First-principles data

low-density non-crystalline InGaZnO4 (mass density 5.24 g/cm³), O atom (neighbours Ga at 1.79 Å (which has 4 O), Ga at 1.92 Å (5 O), In at 2.23 Å (4 O); 3.41 Å from the defect) at an O vacancy with one H 3.9 Å away (charge 0; as H on metal; the missing O was bonded to 1 In, 2 Ga and 1 Zn; the metals nearest to the vacant site are In at 2.0 Å, Zn at 2.3 Å, Zn at 2.4 Å, In at 2.6 Å and Zn at 3.5 Å) | LAK on r2SCAN geometries (remark: a learned potential made the glass; it may ionize in a larger cell; this form is never the stable one in HSE06) | atomic s spin population ρs in the PAW sphere 0.005 electrons | on-site p spin magnetisation within the PAW radius 0.035 electrons
amorphous indium gallium oxide with an atomic In:Ga ratio of 1:2, O atom (neighbours Ga at 1.93 Å (which has 4 O), Ga at 1.96 Å (3 O), Ga at 2.05 Å (4 O), In at 2.31 Å (5 O); 3.44 Å from the defect) at an O vacancy holding one H (charge 0; as H on metal; the missing O was bonded to 2 In and 2 Ga; nearest metals Ga at 1.7 Å, Ga at 2.3 Å, In at 2.4 Å, In at 2.6 Å and Ga at 3.6 Å) | HSE06 on r2SCAN geometries (remark: a learned potential made the glass; it may ionize in a larger cell; this form is never the stable one in HSE06) | atomic s spin population ρs in the PAW sphere 0.010 electrons | on-site p spin magnetisation within the PAW radius 0.043 electrons
non-crystalline In–Ga–Zn oxide with [In]:[Ga]:[Zn] = 1:1:2, H atom (neighbours Ga at 1.61 Å (which has 3 O), Ga at 1.79 Å (4 O); nearest O at 2.48 and 2.49 Å) at an O vacancy with one H 3.1 Å away (charge 0; as H on metal; the missing O was bonded to 2 Ga and 1 Zn; the metals nearest to the vacant site are In at 1.9 Å, Zn at 2.2 Å, Ga at 2.7 Å, In at 3.0 Å and Ga at 3.1 Å) | DFT-r2SCAN (remark: a learned potential made the glass; it may ionize in a larger cell; this form is never the stable one in HSE06) | atomic s spin population ρs in the PAW sphere 0.001 electrons